First-principles data

Task: estimate the HSE06 hybrid DFT result for ordered Mo₀.₅W₀.₅Au₅ (C2/m, #12) (remark: doubtful: the cells may be in different spin or electronic states, so their differences needn't come from the stated change).
Answer: energy of mixing from WAu5 and MoAu5 in the Cmmm structure -26.89 meV/atom